First-principles data

Mg2STe [P3m1], (11-20) surface, 4.3 Å film by DFT (r2SCAN) (remark: doubtful: it includes the strain energy of another functional's geometry) -> surface energy σ 0.33 J m⁻²